DFT results

Compound; Case; Method; Remark; Result
diffusion of H along the Cu(111)–β-Si3N4(0001) coincidence boundary; lattices matched 9:1 by surface cells, in-plane rotation 0°, Si3N4 lattice strained to fit by -0.3% and -0.3%; RPBE; "the same calculation in r2SCAN missed its lab check; an idealized interface"; "migration barrier of the interstitial H (along [-101]) 0.67 eV; migration barrier of the interstitial H (along [1-21]) 0.67 eV"
H diffusion in Mo (bulk); -; RPBE+D4; the same calculation in r2SCAN missed its lab check; migration barrier of the interstitial H 0.15 eV
H diffusion along the coincidence interface of W(001) with TiN(001); matched at 8:9 surface cells, rotated by 45°, TiN strained by -0.2% and -0.2%; r2SCAN meta-GGA; "this method missed its lab check; an idealized interface"; "migration barrier of the interstitial H (along [010]) 0.52 eV; migration barrier of the interstitial H (along [-100]) 0.52 eV"
H diffusion along the coincidence interface of Rh(111) with N-terminated wurtzite AlN(000-1); lattices matched 4:3 by surface cells, in-plane rotation 30°, AlN lattice strained to fit by -0.1% and -0.1%; RPBE; "the same calculation in r2SCAN missed its lab check; an idealized interface"; "migration barrier of the interstitial H (along [-101]) 0.37 eV; migration barrier of the interstitial H (along [1-21]) 0.37 eV"